DFT results

r2SCAN+rVV10 run on (021)-oriented triclinic Ba16CuZn3Ga4N16 surface [No. 2] finished: E_surf = 0.6 J m⁻²
r2SCAN run on π-SnSe [P213] finished: calculated band gap volume deformation potential = 0.02 eV, band gap pressure coefficient = -0.8 meV per GPa, calculated volume deformation potential of the minimum direct band gap = 0.00 eV
r2SCAN run on Tm4S3 [Pm-3m] finished: mean atomic volume = 22 Å^3/atom
r2SCAN run on (110)-oriented orthorhombic cobalt dioxide surface [No. 58] finished: E_surf = 1.2 J m⁻²